When Pt4Cu3 (R3) is calculated with DFT (r2SCAN), the field gradient Vzz (Cu) is 0.77 ×10²¹ V/m², the field gradient's asymmetry (Cu) is 0.34, the quadrupole coupling size (Cu) is 4.11 MHz and the highest NQR line (Cu) is 2.09 MHz. When ScPd2Zn2 (C2/m) is calculated with DFT (r2SCAN), the field gradient Vzz (Sc) is 4.76 ×10²¹ V/m², the field gradient's asymmetry (Sc) is 0.15, the quadrupole coupling size (Sc) is 25.3 MHz, the highest NQR line (Sc) is 5.41 MHz, the field gradient Vzz (Pd) is -5.51 ×10²¹ V/m² and the field gradient's asymmetry (Pd) is 0.18. We ran r2SCAN+U+rVV10 on Rb2KVI6 (R-3) and found that its field gradient Vzz (Rb) is 1.97 ×10²¹ V/m², its field gradient's asymmetry (Rb) is 0.00, its quadrupole coupling size (Rb) is 6.37 MHz, its highest NQR line (Rb) is 3.19 MHz, its field gradient Vzz (K) is 0.74 ×10²¹ V/m² and its field gradient's asymmetry (K) is 0.00. When AgGa2AsSe2 (I-4m2) is calculated with r2SCAN+rVV10, the field gradient Vzz (As) is 0.25 ×10²¹ V/m², the field gradient's asymmetry (As) is 0.00, the quadrupole coupling size (As) is 1.91 MHz, the highest NQR line (As) is 0.954 MHz, the field gradient Vzz (Se) is -23.7 ×10²¹ V/m² and the field gradient's asymmetry (Se) is 0.55. When SrCu3Zn2 (Cmcm) is calculated with DFT (r2SCAN), the field gradient Vzz (Sr) is 4.11 ×10²¹ V/m², the field gradient's asymmetry (Sr) is 0.77, the quadrupole coupling size (Sr) is 30.3 MHz, the highest NQR line (Sr) is 4.80 MHz, the field gradient Vzz (Zn) is 2.56 ×10²¹ V/m² and the field gradient's asymmetry (Zn) is 0.44. When CaNi2Si3 (Cmcm) is calculated with DFT (r2SCAN), the field gradient Vzz (Ca) is -1.47 ×10²¹ V/m², the field gradient's asymmetry (Ca) is 0.40, the quadrupole coupling size (Ca) is 1.45 MHz, the highest NQR line (Ca) is 0.307 MHz, the field gradient Vzz (Ni) is -2.74 ×10²¹ V/m² and the field gradient's asymmetry (Ni) is 0.48. When Cd2NiTeO6 (P21/c) is calculated with r2SCAN+U, the field gradient Vzz (Te) is 0.94 ×10²¹ V/m² and the field gradient's asymmetry (Te) is 0.62. We ran DFT (r2SCAN) on YV4Fe8 (I4/mmm) and found that its field gradient Vzz (Y) is -0.05 ×10²¹ V/m², its field gradient's asymmetry (Y) is 0.00, its field gradient Vzz (V) is 2.98 ×10²¹ V/m², its field gradient's asymmetry (V) is 0.64, its quadrupole coupling size (V) is 3.74 MHz and its highest NQR line (V) is 0.768 MHz. When Hf3Pd3Al2 (P63/mcm) is calculated with DFT (r2SCAN), the field gradient Vzz (Hf) is -7.92 ×10²¹ V/m², the field gradient's asymmetry (Hf) is 0.48, the quadrupole coupling size (Hf) is 646 MHz, the highest NQR line (Hf) is 135 MHz, the field gradient Vzz (Pd) is 1.36 ×10²¹ V/m² and the field gradient's asymmetry (Pd) is 0.61. When BaSn3I8 (R-3m) is calculated with r2SCAN+rVV10, the field gradient Vzz (Ba) is 2.17 ×10²¹ V/m², the field gradient's asymmetry (Ba) is 0.00, the quadrupole coupling size (Ba) is 12.4 MHz, the highest NQR line (Ba) is 6.20 MHz, the field gradient Vzz (Sn) is 1.88 ×10²¹ V/m² and the field gradient's asymmetry (Sn) is 0.38. When Mg3AgGa4 (Immm) is calculated with DFT (r2SCAN), the field gradient Vzz (Ag) is 9.01 ×10²¹ V/m², the field gradient's asymmetry (Ag) is 0.54, the field gradient Vzz (Ga) is 6.00 ×10²¹ V/m², the field gradient's asymmetry (Ga) is 0.82, the quadrupole coupling size (Ga) is 24.8 MHz and the highest NQR line (Ga) is 13.7 MHz. We ran DFT (r2SCAN) on TiNi6Pd (P4/mmm) and found that its field gradient Vzz (Ti) is -1.64 ×10²¹ V/m², its field gradient's asymmetry (Ti) is 0.00, its quadrupole coupling size (Ti) is 9.78 MHz, its highest NQR line (Ti) is 2.10 MHz, its field gradient Vzz (Pd) is 0.05 ×10²¹ V/m² and its field gradient's asymmetry (Pd) is 0.00. We ran DFT (r2SCAN) on Sr2PdCu (P21/m) and found that its field gradient Vzz (Pd) is 5.24 ×10²¹ V/m², its field gradient's asymmetry (Pd) is 0.41, its quadrupole coupling size (Pd) is 83.6 MHz, its highest NQR line (Pd) is 24.3 MHz, its field gradient Vzz (Cu) is 4.17 ×10²¹ V/m² and its field gradient's asymmetry (Cu) is 0.77. When C6H8Cl2CuN2 (C2/m) is calculated with r2SCAN+rVV10, the field gradient Vzz (N) is -6.16 ×10²¹ V/m², the field gradient's asymmetry (N) is 0.37, the quadrupole coupling size (N) is 3.04 MHz, the highest NQR line (N) is 2.57 MHz, the field gradient Vzz (Cu) is -10.4 ×10²¹ V/m² and the field gradient's asymmetry (Cu) is 0.32. When MnPt9Ge2 (P4/mmm) is calculated with DFT (r2SCAN), the field gradient Vzz (Mn) is 0.49 ×10²¹ V/m², the field gradient's asymmetry (Mn) is 0.19, the quadrupole coupling size (Mn) is 3.90 MHz, the highest NQR line (Mn) is 1.16 MHz, the field gradient Vzz (Ge) is 0.09 ×10²¹ V/m² and the field gradient's asymmetry (Ge) is 0.36. We ran r2SCAN+U+rVV10 on Tl2NiMn2O6 (R-3) and found that its field gradient Vzz (Tl) is -19.6 ×10²¹ V/m², its field gradient's asymmetry (Tl) is 0.00, its field gradient Vzz (Ni) is 0.98 ×10²¹ V/m², its field gradient's asymmetry (Ni) is 0.00, its quadrupole coupling size (Ni) is 3.83 MHz and its highest NQR line (Ni) is 1.92 MHz.